Calculated properties

aqueous equilibrium [PbF3]⁻ + F⁻ ⇌ [PbF4]²⁻ | r2SCAN-D4/SMD//B3LYP-D4 with no outer waters (remark: the same calculation in ωB97M-V/SMD missed its lab check; the method's mean absolute error on like measurements is 8.8 log units) | log10 of the stability constant at 25 °C 1.9
[Ni(H2O)6]²⁺ + C6H8N3O2⁻ = [Ni(C6H8N3O2)(H2O)3]⁺ + 3 H2O (aqueous), ligand, in any protonation state: L-histidinate | ωB97M-V/C-PCM//B3LYP-D4 with no outer waters (remark: the same calculation in ωB97M-V/SMD missed its lab check) | log10 of the stability constant at 25 °C 27.0
reaction of [In(NO3)(H2O)5]²⁺ with NO3⁻ in water to give [In(NO3)2(H2O)4]⁺ and H2O, ligand, in any protonation state: nitrate | ωB97M-V/C-PCM//B3LYP-D4 with no outer waters (remark: the same calculation in ωB97M-V/SMD missed its lab check) | log10 of the stability constant at 25 °C 5.1
reaction [In(H2O)6]³⁺ + C4H13N3 ⇌ [In(C4H13N3)(H2O)3]³⁺ + 3 H2O in aqueous solution, ligand, in any protonation state: diethylenetriamine | r2SCAN-D4/SMD//B3LYP-D4 with no outer waters (remark: the same calculation in ωB97M-V/SMD missed its lab check; the method's mean absolute error on like measurements is 8.8 log units) | log10 of the stability constant at 25 °C 25.5
the aqueous equilibrium [Au(H2O)4]³⁺ + Br⁻ ⇌ [AuBr(H2O)3]²⁺ + H2O | r2SCAN-D4/SMD//B3LYP-D4 with no outer waters (remark: the same calculation in ωB97M-V/SMD missed its lab check; the method's mean absolute error on like measurements is 8.8 log units) | log10 of the stability constant at 25 °C 27.5
[Ga(H2O)6]³⁺(aq) + Cl⁻(aq) ⇌ [GaCl(H2O)5]²⁺(aq) + H2O | DLPNO-CCSD(T)/CBS//B3LYP-D4 plus ωB97M-V/SMD solvation with no outer waters (remark: the same calculation in ωB97M-V/SMD missed its lab check; the method's mean absolute error on like measurements is 9.5 log units) | log10 of the stability constant at 25 °C 13.5
ligand exchange reaction [Ru(H2O)6]³⁺ + CH3O3S⁻ → [Ru(CH3O3S)(H2O)5]²⁺ + H2O in water, ligand, in any protonation state: methanesulfonate | PBE0-D3(BJ)/SMD//B3LYP-D4 with 12 explicit outer waters (remark: the same calculation in ωB97M-V/SMD missed its lab check; the method's mean absolute error on like measurements is 2.2 log units) | log10 of the stability constant at 25 °C 0.6
reaction [In(H2O)6]³⁺ + CH4N2O ⇌ [In(CH4N2O)(H2O)5]³⁺ + H2O in aqueous solution, ligand, in any protonation state: urea | ωB97M-V/C-PCM//B3LYP-D4 with no outer waters (remark: the same calculation in ωB97M-V/SMD missed its lab check) | log10 of the stability constant at 25 °C 4.6
reaction of [Mn(H2O)6]²⁺ with C2H8N2 in water to give [Mn(C2H8N2)(H2O)4]²⁺ and 2 H2O, ligand, in any protonation state: ethylenediamine | ωB97M-V/SMD//B3LYP-D4 with 12 explicit outer waters (remark: this method missed its lab check; the method's mean absolute error on like measurements is 1.8 log units; a structure keeps a stray imaginary mode) | log10 of the stability constant at 25 °C 6.8 | standard Gibbs energy of reaction (Δ_rG°) at 25 °C -39.0 kJ mol⁻¹
the aqueous equilibrium [Zn(H2O)6]²⁺ + C7H5N2⁻ ⇌ [Zn(C7H6N2)(OH)(H2O)2]⁺ + 3 H2O, ligand, in any protonation state: benzimidazole | LC-ωPBE-D3(BJ)/SMD//B3LYP-D4 with no outer waters (remark: the same calculation in ωB97M-V/SMD missed its lab check; the method's mean absolute error on like measurements is 8.8 log units) | log10 of the stability constant at 25 °C 16.4
[Fe(H2O)6]³⁺(aq) + Br⁻(aq) ⇌ [FeBr(H2O)5]²⁺(aq) + H2O | ωB97M-V/C-PCM//B3LYP-D4 with no outer waters (remark: the same calculation in ωB97M-V/SMD missed its lab check) | log10 of the stability constant at 25 °C 13.0
the aqueous equilibrium [Ca(H2O)9]²⁺ + NO3⁻ ⇌ [Ca(NO3)(H2O)6]⁺ + 3 H2O, ligand, in any protonation state: nitrate | ωB97M-V/C-PCM//B3LYP-D4 with no outer waters (remark: the same calculation in ωB97M-V/SMD missed its lab check) | log10 of the stability constant at 25 °C 4.8
complexation reaction [Ga(H2O)6]³⁺ + C4H2O4²⁻ = [Ga(C4H2O4)(H2O)4]⁺ + 2 H2O in water, ligand, in any protonation state: maleate | r2SCAN-D4/SMD//B3LYP-D4 with 12 explicit outer waters (remark: the same calculation in ωB97M-V/SMD missed its lab check; the method's mean absolute error on like measurements is 1.9 log units) | log10 of the stability constant at 25 °C 8.1
the aqueous equilibrium [Ga(H2O)6]³⁺ + C3H3N2⁻ ⇌ [Ga(C3H4N2)(OH)(H2O)4]²⁺ + H2O, ligand, in any protonation state: pyrazole | ωB97M-V/SMD//B3LYP-D4 with 12 explicit outer waters plus a DLPNO-CCSD(T) correction found without them (remark: the same calculation in ωB97M-V/SMD missed its lab check; the method's mean absolute error on like measurements is 2.3 log units) | log10 of the stability constant at 25 °C 14.1
formation of [Zn(C6H4O2)2(H2O)]²⁻ from [Zn(C6H4O2)(H2O)4] and C6H4O2²⁻ with release of 3 H2O in aqueous solution, ligand, in any protonation state: catecholate | ωB97M-V/SMD//B3LYP-D4 with 12 explicit outer waters (remark: this method missed its lab check; the method's mean absolute error on like measurements is 1.8 log units) | log10 of the stability constant at 25 °C 9.9 | standard Gibbs energy of reaction (Δ_rG°) at 25 °C -56.6 kJ mol⁻¹
ligand exchange reaction [Y(H2O)8]³⁺ + H2PO4⁻ → [Y(H2PO4)(H2O)7]²⁺ + H2O in water, ligand, in any protonation state: phosphate | ωB97M-V/SMD//B3LYP-D4 with no outer waters (remark: this method missed its lab check; the method's mean absolute error on like measurements is 8.1 log units) | log10 of the stability constant at 25 °C 5.8 | standard Gibbs energy of reaction (Δ_rG°) at 25 °C -33.1 kJ mol⁻¹
complexation reaction [Bi(H2O)8]³⁺ + C2O4²⁻ = [Bi(C2O4)(H2O)6]⁺ + 2 H2O in water, ligand, in any protonation state: oxalate | ωB97M-V/SMD//B3LYP-D4 with 12 explicit outer waters (remark: this method missed its lab check; the method's mean absolute error on like measurements is 1.8 log units) | log10 of the stability constant at 25 °C 12.9 | standard Gibbs energy of reaction (Δ_rG°) at 25 °C -73.6 kJ mol⁻¹
aqueous-phase conversion of [Fe(H2O)6]³⁺ to [Fe(C2H3O3)(H2O)4]²⁺ by uptake of C2H3O3⁻ and loss of 2 H2O, ligand, in any protonation state: glycolate | r2SCAN-D4/SMD//B3LYP-D4 with 12 explicit outer waters (remark: the same calculation in ωB97M-V/SMD missed its lab check; the method's mean absolute error on like measurements is 1.9 log units) | log10 of the stability constant at 25 °C 6.8
complexation reaction [Ce(H2O)8]³⁺ + C4H4O6²⁻ = [Ce(C4H4O6)(H2O)6]⁺ + 2 H2O in water, ligand, in any protonation state: L-tartrate | ωB97M-V/C-PCM//B3LYP-D4 with no outer waters (remark: the same calculation in ωB97M-V/SMD missed its lab check) | log10 of the stability constant at 25 °C 21.2
the aqueous equilibrium [Cu(H2O)4]⁺ + CH4N2S ⇌ [Cu(CH4N2S)(H2O)3]⁺ + H2O, ligand, in any protonation state: thiourea | PBE0-D3(BJ)/SMD//B3LYP-D4 with 12 explicit outer waters (remark: the same calculation in ωB97M-V/SMD missed its lab check; the method's mean absolute error on like measurements is 2.2 log units; a structure keeps a stray imaginary mode) | log10 of the stability constant at 25 °C 8.3
aqueous ligand substitution [AlF3(H2O)3] + F⁻ → [AlF4(H2O)2]⁻ + H2O | PBE0-D3(BJ)/SMD//B3LYP-D4 with no outer waters (remark: the same calculation in ωB97M-V/SMD missed its lab check; the method's mean absolute error on like measurements is 8.8 log units) | log10 of the stability constant at 25 °C 15.6
the aqueous equilibrium [FeCl3(H2O)2]⁻ + Cl⁻ ⇌ [FeCl4]²⁻ + 2 H2O | ωB97M-V/SMD//B3LYP-D4 with no outer waters (remark: this method missed its lab check; the method's mean absolute error on like measurements is 8.1 log units) | log10 of the stability constant at 25 °C 5.2 | standard Gibbs energy of reaction (Δ_rG°) at 25 °C -29.6 kJ mol⁻¹
aqueous equilibrium [Sn(H2O)5]²⁺ + C2H4O7P2⁴⁻ ⇌ [Sn(C2H4O7P2)(H2O)2]²⁻ + 3 H2O, ligand, in any protonation state: 1-hydroxyethane-1,1-diphosphonate | PBE0-D3(BJ)/SMD//B3LYP-D4 with no outer waters (remark: the same calculation in ωB97M-V/SMD missed its lab check; the method's mean absolute error on like measurements is 8.8 log units) | log10 of the stability constant at 25 °C 42.6
reaction of [Ni(H2O)6]²⁺ with C2H3N4⁻ in water to give [Ni(C2H4N4)(OH)(H2O)4]⁺ and H2O, ligand, in any protonation state: 3-amino-1,2,4-triazole | LC-ωPBE-D3(BJ)/SMD//B3LYP-D4 with no outer waters (remark: the same calculation in ωB97M-V/SMD missed its lab check; the method's mean absolute error on like measurements is 8.8 log units) | log10 of the stability constant at 25 °C 12.6
the aqueous equilibrium [Pt(H2O)4]²⁺ + NO3⁻ ⇌ [Pt(NO3)(H2O)3]⁺ + H2O, ligand, in any protonation state: nitrate | ωB97M-V/C-PCM//B3LYP-D4 with no outer waters (remark: the same calculation in ωB97M-V/SMD missed its lab check) | log10 of the stability constant at 25 °C 9.6
the aqueous equilibrium [Zn(H2O)6]²⁺ + C3H10N2 ⇌ [Zn(C3H10N2)(H2O)4]²⁺ + 2 H2O, ligand, in any protonation state: 1,3-diaminopropane | r2SCAN-D4/SMD//B3LYP-D4 with no outer waters (remark: the same calculation in ωB97M-V/SMD missed its lab check; the method's mean absolute error on like measurements is 8.8 log units) | log10 of the stability constant at 25 °C 10.7
the aqueous equilibrium [Au(CH4N2S)(H2O)]⁺ + CH4N2S ⇌ [Au(CH4N2S)2]⁺ + H2O, ligand, in any protonation state: thiourea | DLPNO-CCSD(T)/CBS//B3LYP-D4 plus ωB97M-V/SMD solvation with no outer waters (remark: the same calculation in ωB97M-V/SMD missed its lab check; the method's mean absolute error on like measurements is 9.5 log units) | log10 of the stability constant at 25 °C 14.0
the aqueous equilibrium [In(H2O)6]³⁺ + H3SiO4⁻ ⇌ [In(H3SiO4)(H2O)5]²⁺ + H2O, ligand, in any protonation state: silicate | DLPNO-CCSD(T)/CBS//B3LYP-D4 plus ωB97M-V/SMD solvation with no outer waters (remark: the same calculation in ωB97M-V/SMD missed its lab check; the method's mean absolute error on like measurements is 9.5 log units) | log10 of the stability constant at 25 °C 18.0
ligand exchange reaction [Ce(H2O)8]³⁺ + C2H4NO2⁻ → [Ce(C2H4NO2)(H2O)7]²⁺ + H2O in water, ligand, in any protonation state: glycinate | ωB97M-V/SMD//B3LYP-D4 with no outer waters (remark: this method missed its lab check; the method's mean absolute error on like measurements is 8.1 log units) | log10 of the stability constant at 25 °C 8.0 | standard Gibbs energy of reaction (Δ_rG°) at 25 °C -45.9 kJ mol⁻¹
the aqueous equilibrium [Ba(H2O)9]²⁺ + C5H7O2⁻ ⇌ [Ba(C5H7O2)(H2O)7]⁺ + 2 H2O, ligand, in any protonation state: acetylacetonate | ωB97M-V/C-PCM//B3LYP-D4 with no outer waters (remark: the same calculation in ωB97M-V/SMD missed its lab check) | log10 of the stability constant at 25 °C 8.2
reaction of [Pd(H2O)4]²⁺ with C6H4N3⁻ in water to give [Pd(C6H4N3)(H2O)3]⁺ and H2O, ligand, in any protonation state: benzotriazole | LC-ωPBE-D3(BJ)/SMD//B3LYP-D4 with no outer waters (remark: the same calculation in ωB97M-V/SMD missed its lab check; the method's mean absolute error on like measurements is 8.8 log units) | log10 of the stability constant at 25 °C 22.3
formation of [Cu(NH2OH)(H2O)5]²⁺ from [Cu(H2O)6]²⁺ and NH2OH in aqueous solution with release of H2O, ligand, in any protonation state: hydroxylamine | ωB97M-V/SMD//B3LYP-D4 with 12 explicit outer waters (remark: this method missed its lab check; the method's mean absolute error on like measurements is 1.8 log units) | log10 of the stability constant at 25 °C 4.3 | standard Gibbs energy of reaction (Δ_rG°) at 25 °C -24.6 kJ mol⁻¹